Simulation summary

a collision-limit estimate on ωB97M-V//PBE0-D3(BJ) gives the gas-phase reaction B(NMe2)(OH)2 → B(OH)2 + NMe2 (remark: not checked against measurements) a log₁₀ of the upper-bound high-pressure-limit rate coefficient in s⁻¹ at 200 °C of -34.7, a log₁₀ of the upper-bound high-pressure-limit rate coefficient in s⁻¹ at 300 °C of -25.3 and a log₁₀ of the upper-bound high-pressure-limit rate coefficient in s⁻¹ at 400 °C of -18.7.
a collision-limit estimate on PBE0-D3(BJ) gives the gas-phase reaction ZrCl4(thf) → ZrCl4 + THF (thf: tetrahydrofuran) (remark: not checked against measurements) a log₁₀ of the upper-bound high-pressure-limit rate coefficient in s⁻¹ at 200 °C of 8.9, a log₁₀ of the upper-bound high-pressure-limit rate coefficient in s⁻¹ at 300 °C of 10.5 and a log₁₀ of the upper-bound high-pressure-limit rate coefficient in s⁻¹ at 400 °C of 11.6.
a collision-limit estimate on PBE0-D3(BJ) gives the gas-phase reaction HfI(NMe2)3 → Hf(NMe2)3 + I (remark: not checked against measurements) a log₁₀ of the upper-bound high-pressure-limit rate coefficient in s⁻¹ at 200 °C of -27.0, a log₁₀ of the upper-bound high-pressure-limit rate coefficient in s⁻¹ at 300 °C of -19.3 and a log₁₀ of the upper-bound high-pressure-limit rate coefficient in s⁻¹ at 400 °C of -13.9.
a collision-limit estimate on ωB97M(2)//PBE0-D3(BJ) predicts that the gas-phase reaction InMe2I → InMe2 + I (remark: not checked against measurements) has a log₁₀ of the upper-bound high-pressure-limit rate coefficient in s⁻¹ at 200 °C of -17.7, a log₁₀ of the upper-bound high-pressure-limit rate coefficient in s⁻¹ at 300 °C of -11.7 and a log₁₀ of the upper-bound high-pressure-limit rate coefficient in s⁻¹ at 400 °C of -7.5.
a collision-limit estimate on ωB97M-V//PBE0-D3(BJ) gives the gas-phase reaction Hf(NMe2)3(NSi2H6) → Hf(NMe2)3 + NSi2H6 (NSi2H6: disilylamido) (remark: not checked against measurements) a log₁₀ of the upper-bound high-pressure-limit rate coefficient in s⁻¹ at 200 °C of -35.0, a log₁₀ of the upper-bound high-pressure-limit rate coefficient in s⁻¹ at 300 °C of -25.4 and a log₁₀ of the upper-bound high-pressure-limit rate coefficient in s⁻¹ at 400 °C of -18.8.
a collision-limit estimate on r2SCAN-D4//PBE0-D3(BJ) predicts that the gas-phase reaction Ir(MeCp)(CO)2 → Ir(CO)2 + MeCp (remark: not checked against measurements; spin-orbit coupling is treated only roughly) has a log₁₀ of the upper-bound high-pressure-limit rate coefficient in s⁻¹ at 200 °C of -22.4, a log₁₀ of the upper-bound high-pressure-limit rate coefficient in s⁻¹ at 300 °C of -15.1 and a log₁₀ of the upper-bound high-pressure-limit rate coefficient in s⁻¹ at 400 °C of -10.0.
a collision-limit estimate on r2SCAN-D4//PBE0-D3(BJ) predicts that the gas-phase reaction [Ga(CF3)3]2 → 2 Ga(CF3)3 (remark: not checked against measurements; the dimer is a loose pair) has a log₁₀ of the upper-bound high-pressure-limit rate coefficient in s⁻¹ at 200 °C of 9.8, a log₁₀ of the upper-bound high-pressure-limit rate coefficient in s⁻¹ at 300 °C of 11.5 and a log₁₀ of the upper-bound high-pressure-limit rate coefficient in s⁻¹ at 400 °C of 12.8.
a collision-limit estimate on ωB97M-V//PBE0-D3(BJ) predicts that the gas-phase reaction TiCp(OH)3 → TiCp(OH)2 + OH (remark: not checked against measurements) has a log₁₀ of the upper-bound high-pressure-limit rate coefficient in s⁻¹ at 200 °C of -23.1, a log₁₀ of the upper-bound high-pressure-limit rate coefficient in s⁻¹ at 300 °C of -16.0 and a log₁₀ of the upper-bound high-pressure-limit rate coefficient in s⁻¹ at 400 °C of -11.0.
a collision-limit estimate on PBE0-D3(BJ) gives the gas-phase reaction SiMe3(OH) → SiMe2(OH) + Me (remark: not checked against measurements) a log₁₀ of the upper-bound high-pressure-limit rate coefficient in s⁻¹ at 200 °C of -22.7, a log₁₀ of the upper-bound high-pressure-limit rate coefficient in s⁻¹ at 300 °C of -15.5 and a log₁₀ of the upper-bound high-pressure-limit rate coefficient in s⁻¹ at 400 °C of -10.4.
a collision-limit estimate on ωB97M(2)//PBE0-D3(BJ) gives the gas-phase reaction CH3Cl → CH3 + Cl (remark: not checked against measurements) a log₁₀ of the upper-bound high-pressure-limit rate coefficient in s⁻¹ at 200 °C of -22.0, a log₁₀ of the upper-bound high-pressure-limit rate coefficient in s⁻¹ at 300 °C of -15.3 and a log₁₀ of the upper-bound high-pressure-limit rate coefficient in s⁻¹ at 400 °C of -10.5.
a collision-limit estimate on r2SCAN-D4//PBE0-D3(BJ) gives the gas-phase reaction SiMe3(Me-amd) → SiMe2(Me-amd) + Me (Me-amd: N,N'-dimethylacetamidinato) (remark: not checked against measurements) a log₁₀ of the upper-bound high-pressure-limit rate coefficient in s⁻¹ at 200 °C of -17.3, a log₁₀ of the upper-bound high-pressure-limit rate coefficient in s⁻¹ at 300 °C of -11.0 and a log₁₀ of the upper-bound high-pressure-limit rate coefficient in s⁻¹ at 400 °C of -6.6.
a collision-limit estimate on ωB97M-V//PBE0-D3(BJ) predicts that the gas-phase reaction [Al(OtBu)3]2 → 2 Al(OtBu)3 (remark: not checked against measurements) has a log₁₀ of the upper-bound high-pressure-limit rate coefficient in s⁻¹ at 200 °C of -10.5, a log₁₀ of the upper-bound high-pressure-limit rate coefficient in s⁻¹ at 300 °C of -5.0 and a log₁₀ of the upper-bound high-pressure-limit rate coefficient in s⁻¹ at 400 °C of -1.2.